DFT results

Calculations on Ta2Nb4C5N (C2/m) with r2SCAN meta-GGA yield a G-modulus of 205 GPa and an elastic modulus of 505 GPa.
With r2SCAN meta-GGA, we obtain for Au3InO6 (C2/m) a G-modulus of 37 GPa and an elastic modulus of 100 GPa.
Calculations on SrMoO4 (P2_1/c) with r2SCAN+U yield a G-modulus of 37 GPa and an elastic modulus of 95 GPa. Experimentally, SrMoO4 (I41/a) has a shear modulus of 33.4 GPa (Hill average from single-crystal elastic constants, ultrasonic pulse) and a Young's modulus of 87 GPa.
With r2SCAN meta-GGA, we obtain for MgCu2HgSn2 (P-4m2) a G-modulus of 32 GPa and an elastic modulus of 83 GPa.